First-principles data

amorphous InGaZnO$_{4}$ generated with a cooling rate of 3 K/ps, O atom (bonded to 1 In and 2 Ga; to 1 In, 2 Ga and 1 Zn without the defect; 2.63 Å from the defect) at interstitial H (charge -1; as H on metal; nearest metals Zn at 1.6 Å, In at 1.8 Å, In at 3.4 Å, In at 3.4 Å and Zn at 3.4 Å)
functional: HSE06 on r2SCAN geometries
remark: such values missed their lab check; a learned potential made the glass; usually not the lowest form at this charge; includes a lasting rearrangement of the glass
¹⁷O NMR quadrupolar coupling parameter C_Q: 4.36 MHz